DFT results

Compound	System	Functional	Remark	Change in adsorption energy from the clean surface (positive if weaker) [eV]
IrCl3 on Ir(111) with 7.8 preadsorbed CH3 per nm²	surface cell area 1.03 nm²	optB88-vdW//rev-vdW-DF2	the same calculation in rev-vdW-DF2 missed its lab check on clean surfaces; it may split as it lands	2.63
atomic H adsorbed on Rh(211) precovered with 10.1 H per nm²	1.78 nm² cell	r²SCAN+rVV10//rev-vdW-DF2	the same calculation in rev-vdW-DF2 missed its lab check on clean surfaces; the slab's lower magnetic state isn't used; the clean surface's cell may differ in width	0.19
Ru(C2H5)Cp(CO)2 adsorbed on Ru(10-15) precovered with 8.9 CO per nm²	surface cell area 1.69 nm²	rev-vdW-DF2	this method missed its lab check on clean surfaces; it binds differently on the clean surface	1.14
SiH(CH3)3 adsorbed on Mo(110) precovered with 5.3 Br per nm²	1.12 nm² cell	RPBE//rev-vdW-DF2	the same calculation in rev-vdW-DF2 missed its lab check on clean surfaces; the layer rearranges into a higher form than its reference, and a lower one may exist; an adsorbed state may be short-lived; it may split as it lands; it binds differently on the clean surface	0.31